Compound & Case & Theory & Remark & Surface excess stress per side of the slab, parallel to the 5.04 Å cell axis (negative if compressive) [N/m] & Excess in-plane normal force per unit width per face perpendicular to the 5.04 Å cell edge (positive in tension) [N/m] & Unsigned excess shear stress τ per film face along the cell's 5.04 Å side [N/m] \\
\hline
a free-standing (101) film of 8 cation layers cut from polar orthorhombic (Pca21) Hf0.5Zr0.5O2 & polar axis c, Hf and Zr in alternate planes, with 3 H2O taken up on each face per 37 Å² cell & r²SCAN+rVV10 & not checked against measurements; includes the effect of the field from its faces' net charge; it may have no barrier to the lower form; only metastable & -1.00 & -1.13 & 0.68 \\
unsupported (001) nanosheet comprising 6 cationic layers of t-HfO$_{2}$ (P42/nmc) & indexed on a 3.6 × 3.6 × 5.2 Å cell, with 3 H2O taken up on each face per 25 Å² cell & r²SCAN+rVV10 & not checked against measurements; the film left that phase as it relaxed, and what it became depends on the search & -7.92 & -6.50 & 0.71 \\